Calculated properties

CuMg(SO4)2 (space group P21/c) by r2SCAN+U (remark: without scattering by spins) -> κ$_L$ along a at 300 K (BTE, r2SCAN+U) 3.77 W m-1 K-1, lattice contribution to the thermal conductivity along b at 300 K (Peierls–Boltzmann equation, r2SCAN with a Hubbard U correction) 4.56 W m-1 K-1, c-axis lattice thermal conductivity at 300 K from the Boltzmann transport equation with r2SCAN+U 4.39 W m-1 K-1, largest eigenvalue of κ$_{lat}$ (r2SCAN+U, phonon BTE, T = 300 K) 4.56 W m-1 K-1, orientation-averaged κ$_{ph}$ at 300 K with all elements monoisotopic (Boltzmann transport, r2SCAN with a Hubbard U correction) 3.99 W m-1 K-1
KFePtO$_4$ (space group P2$_1$/m) by r2SCAN+U (remark: without scattering by spins) -> κ$_L$ along a at 300 K (BTE, r2SCAN+U) 8.56 W m-1 K-1, lattice contribution to the thermal conductivity along b at 300 K (Peierls–Boltzmann equation, r2SCAN with a Hubbard U correction) 15.61 W m-1 K-1, c-axis lattice thermal conductivity at 300 K from the Boltzmann transport equation with r2SCAN+U 3.02 W m-1 K-1, largest eigenvalue of κ$_{lat}$ (r2SCAN+U, phonon BTE, T = 300 K) 15.61 W m-1 K-1, orientation-averaged κ$_{ph}$ at 300 K with all elements monoisotopic (Boltzmann transport, r2SCAN with a Hubbard U correction) 8.98 W m-1 K-1
Ac$_2$Cu$_2$O$_5$ (space group Ima2) by r2SCAN+U (remark: without scattering by spins) -> κ$_L$ along a at 300 K (BTE, r2SCAN+U) 2.11 W m-1 K-1, lattice contribution to the thermal conductivity along b at 300 K (Peierls–Boltzmann equation, r2SCAN with a Hubbard U correction) 2.42 W m-1 K-1, c-axis lattice thermal conductivity at 300 K from the Boltzmann transport equation with r2SCAN+U 2.57 W m-1 K-1, largest eigenvalue of κ$_{lat}$ (r2SCAN+U, phonon BTE, T = 300 K) 2.57 W m-1 K-1, orientation-averaged κ$_{ph}$ at 300 K with all elements monoisotopic (Boltzmann transport, r2SCAN with a Hubbard U correction) 2.37 W m-1 K-1
Cu$_2$Sc$_2$Ge$_4$O$_{13}$ (space group P2$_1$/m) by r2SCAN+U (remark: without scattering by spins) -> κ$_L$ along a at 300 K (BTE, r2SCAN+U) 2.94 W m-1 K-1, lattice contribution to the thermal conductivity along b at 300 K (Peierls–Boltzmann equation, r2SCAN with a Hubbard U correction) 3.03 W m-1 K-1, c-axis lattice thermal conductivity at 300 K from the Boltzmann transport equation with r2SCAN+U 3.83 W m-1 K-1, largest eigenvalue of κ$_{lat}$ (r2SCAN+U, phonon BTE, T = 300 K) 3.83 W m-1 K-1, orientation-averaged κ$_{ph}$ at 300 K with all elements monoisotopic (Boltzmann transport, r2SCAN with a Hubbard U correction) 3.28 W m-1 K-1